First-principles data

Cd4MgHgSe4Te2 [Pmn21, orthorhombic], superlattice with a 2 + 2 repeat
functional: PET-MAD-S 1.6 (machine-learned potential)
mean atomic volume: 31 Å³ per atom

HfBiTe, ultrathin sheet
functional: rev-vdW-DF2
DOS within ~0.2 eV of EF: 0.484 states/eV per atom

Ca2Ni3CuSiGe [P3m1, trigonal], superlattice with a 1 + 1 repeat
functional: GGA-PBEsol
E_form: -0.5 eV/atom

KNaCu2TeSe [P-3m1], 2 + 2 superlattice
functional: GGA-PBEsol
elastic constant C44: 14.16 GPa
Poisson's ratio (Voigt–Reuss–Hill average): 0.263
aggregate compressional wave velocity VP: 3.769 km/s
transverse elastic wave velocity in the polycrystal: 2.138 km/s
elastic Debye temperature θD: 246.4 K

Cu3Ni3Sn2 [P-6m2, hexagonal], superlattice with a 1 + 1 repeat
functional: LDA
DOS within ~0.4 eV of EF: 0.513 states/eV per atom

Sr3Ca3SeTeS4 [P1, triclinic], superlattice with a 1 + 1 repeat
functional: HSE06
mean atomic volume: 27 Å³ per atom

TaRhCuNi3 [R3m]
functional: OFR2
remark: doubtful: it includes the strain energy of another functional's geometry
E_form: -0.3 eV/atom

MgPt2In [P4/mmm, tetragonal]
functional: TM
DOS within ~0.4 eV of EF: 0.304 states/eV per atom

AgNi [Cmmm]
functional: GGA-PBEsol
ρ_calc: 10.24 g/cm3
mean nearest-neighbour distance: 2.518 Å
cell length a: 5.608 Å
b: 14.17 Å
c: 2.720 Å
average nearest-neighbor distance around Ni (CN = 11): 2.580 Å

HfNi2Si2 [I4/mmm, tetragonal]
functional: MACE-MPA-0 (machine-learned potential)
mean atomic volume: 14 Å³ per atom

TiNbAl2 [P4/mmm, tetragonal], superlattice with a 3 + 3 repeat
functional: GGA-PBEsol
remark: doubtful: the k-mesh, or the interpolation on it, may be too coarse
DOS within ~0.4 eV of EF: 0.659 states/eV per atom

MgCdSc4O2 [R-3m, rhombohedral], superlattice with a 1 + 1 repeat
functional: r²SCAN
DOS within ~0.4 eV of EF: 0.581 states/eV per atom

CoPt2NiAl4 [Pmmm, orthorhombic]
functional: GGA-PBEsol
E_form: -0.8 eV/atom

ordered Ba2Zn0.5Cd0.5 [P4/mmm, tetragonal], superlattice with a 1 + 1 repeat
functional: PBEsol+D3(BJ)
remark: doubtful: it includes the strain energy of another functional's geometry
E_form: -0.1 eV/atom

LiCuSiS3 [P1, triclinic], superlattice with a 2 + 2 repeat
functional: SevenNet-0 (machine-learned potential)
E_form: -0.7 eV/atom

Sr2MnZnO2S2 [P3m1, trigonal]
functional: r²SCAN
cell length a: 3.951 Å
c: 11.66 Å
ρ_calc: 4.126 g/cm3
mean nearest-neighbour distance: 2.170 Å
average nearest-neighbor distance around S (CN = 3): 2.449 Å